1. a parallel bilayer of CdI2 in AbC AbC stacking, sites lettered from the bottom, anions in capitals: rev-vdW-DF2 (remark: not checked against measurements) in-plane rigid-layer mode frequency 12.0 cm⁻¹, wavenumber of the rigid-layer breathing mode 22.2 cm⁻¹